First-principles data

crystal	case	method	remark	initial-state Zn 1s binding-energy shift (relative to its element's mean in the defect-free film) [eV]	initial-state Zn 1s binding-energy shift (relative to the same atom without the defect) [eV]
amorphous mixed oxide of indium, gallium and zinc in the atomic proportions 1:1:4	Zn atom (bonded to 5 O; to 4 O without the defect; 3.89 Å from the defect) at interstitial H (charge -1; as a hydroxyl; nearest metals Zn at 2.5 Å, Zn at 2.5 Å, Zn at 2.5 Å, Zn at 2.8 Å and Ga at 3.2 Å)	r2SCAN	not checked against measurements; a learned potential made the glass; it may ionize in a larger cell; metals trap two of the electrons, and in HSE06 such forms are almost never as stable as charge +1; without the cell's charged background, about 0.2 eV higher per unit of positive charge; with the core hole its sign may differ	0.23	-0.29
amorphous Ga-Zn-O with Ga:Zn = 1:5	Zn atom (bonded to 5 O; 3.25 Å from the defect) at interstitial H (charge -1; as H on metal; nearest metals Zn at 1.7 Å, Zn at 1.8 Å, Zn at 2.9 Å, Zn at 3.0 Å and Ga at 3.1 Å)	r2SCAN	not checked against measurements; a learned potential made the glass; usually not the lowest form at this charge; without the cell's charged background, about 0.2 eV higher per unit of positive charge; with the core hole its sign may differ	-0.20	0.38
amorphous In-Zn oxide (In:Zn = 1:3)	Zn atom (bonded to 4 O; 2.43 Å from the defect) at interstitial H (charge -1; as a hydroxyl; nearest metals Zn at 2.3 Å, Zn at 2.4 Å, Zn at 2.4 Å, In at 2.7 Å and Zn at 2.8 Å)	r2SCAN	not checked against measurements; a learned potential made the glass; it may ionize in a larger cell; metals trap two of the electrons, and in HSE06 such forms are almost never as stable as charge +1; includes a lasting rearrangement of the glass; without the cell's charged background, about 0.2 eV higher per unit of positive charge; with the core hole its sign may differ	-0.10	0.09
amorphous Ga-Zn-O with Ga:Zn = 1:1	Zn atom (bonded to 3 O; to 4 O without the defect; 1.84 Å from the defect) at an O vacancy with one H 3.9 Å away (charge -1; as H on metal; the missing O was bonded to 3 Ga; the metals nearest to the vacant site are Ga at 1.3 Å, Ga at 1.5 Å, Zn at 1.8 Å, Zn at 3.2 Å and Zn at 3.3 Å)	r2SCAN	not checked against measurements; a learned potential made the glass; metals trap two of the electrons; without the cell's charged background, about 0.2 eV higher per unit of positive charge; with the core hole its sign may differ	0.77	0.95
InGaZnO4 (amorphous, quench rate = 3 K/ps)	Zn atom (bonded to 4 O; 3.72 Å from the defect) at an O vacancy holding one H (charge -1; as H on metal; the missing O was bonded to 1 In, 1 Ga and 1 Zn; nearest metals Ga at 1.6 Å, In at 1.9 Å, Zn at 1.9 Å, Ga at 3.2 Å and In at 3.5 Å)	r2SCAN	not checked against measurements; a learned potential made the glass; metals trap two of the electrons, and in HSE06 such forms are almost never as stable as charge +1; includes a lasting rearrangement of the glass; without the cell's charged background, about 0.2 eV higher per unit of positive charge; with the core hole its sign may differ	0.50	0.24
amorphous In-Zn-O with In:Zn = 1:1	Zn atom (neighbours O at 1.93, 1.97 and 2.06 Å; H at 1.70 Å; nearest metal Zn at 2.79 Å; 1.7 Å from the defect) at an O vacancy holding two H (charge +2; as one H on metal and a hydroxyl; the missing O was bonded to 2 In and 2 Zn; nearest metals Zn at 1.9 Å, In at 2.1 Å, Zn at 2.6 Å, In at 3.0 Å and In at 3.6 Å)	r2SCAN	not checked against measurements; a learned potential made the glass; without the cell's charged background, about 0.2 eV higher per unit of positive charge; with the core hole its sign may differ	0.56	0.54
amorphous mixed oxide of indium, gallium and zinc in the atomic proportions 5:1:3	Zn atom (bonded to 4 O; 3.82 Å from the defect) at an O vacancy (charge +2; the missing O was bonded to 3 In and 1 Zn; nearest metals Zn at 2.2 Å, In at 2.4 Å, In at 2.5 Å, In at 2.6 Å and In at 3.0 Å)	r2SCAN	not checked against measurements; a learned potential made the glass; without the cell's charged background, about 0.2 eV higher per unit of positive charge; with the core hole its sign may differ	0.04	0.11
amorphous In-Zn-O with In:Zn = 1:5	Zn atom (bonded to 4 O; 3.19 Å from the defect) at an O vacancy (charge 0; the missing O was bonded to 4 Zn; nearest metals Zn at 1.7 Å, Zn at 1.8 Å, Zn at 1.9 Å, Zn at 2.1 Å and Zn at 3.2 Å)	r2SCAN	not checked against measurements; a learned potential made the glass; it may ionize in a larger cell; with the core hole its sign may differ	-0.01	0.06
amorphous Ga-Zn-O with Ga:Zn = 1:2	Zn atom (bonded to 4 O; 3.10 Å from the defect) at an O vacancy holding two H (charge 0; as two H on metals; the missing O was bonded to 1 Ga and 3 Zn; nearest metals Ga at 1.8 Å, Zn at 2.1 Å, Zn at 2.2 Å, Zn at 3.1 Å and Zn at 3.2 Å)	r2SCAN	not checked against measurements; a learned potential made the glass; includes a lasting rearrangement of the glass; with the core hole its sign may differ	0.42	0.52
amorphous In-Ga-Zn oxide (In:Ga:Zn = 2:1:3)	Zn atom (bonded to 4 O; 3.67 Å from the defect) at an O vacancy holding one H (charge -1; as H on metal; the missing O was bonded to 3 In and 1 Zn; nearest metals In at 2.0 Å, In at 2.1 Å, Zn at 2.4 Å, Zn at 3.2 Å and Zn at 3.2 Å)	r2SCAN	not checked against measurements; a learned potential made the glass; it may ionize in a larger cell; metals trap two of the electrons, and in HSE06 such forms are almost never as stable as charge +1; includes a lasting rearrangement of the glass; without the cell's charged background, about 0.2 eV higher per unit of positive charge; with the core hole its sign may differ	-0.49	-0.57
amorphous mixed oxide of indium, gallium and zinc in the atomic proportions 5:1:6	Zn atom (bonded to 4 O; 3.74 Å from the defect) at interstitial H (charge -1; as H on metal; nearest metals Zn at 1.7 Å, In at 1.9 Å, Zn at 2.2 Å, Zn at 3.3 Å and In at 3.5 Å)	r2SCAN	not checked against measurements; a learned potential made the glass; usually not the lowest form at this charge; without the cell's charged background, about 0.2 eV higher per unit of positive charge; with the core hole its sign may differ	0.03	0.07
amorphous mixed oxide of indium, gallium and zinc in the atomic proportions 1:1:2	Zn atom (bonded to 4 O; 3.72 Å from the defect) at interstitial H (charge +1; as a hydroxyl; nearest metals Ga at 2.4 Å, Zn at 2.5 Å, Ga at 2.7 Å, Zn at 2.8 Å and In at 2.9 Å)	r2SCAN	not checked against measurements; a learned potential made the glass; without the cell's charged background, about 0.2 eV higher per unit of positive charge; with the core hole its sign may differ	0.14	0.19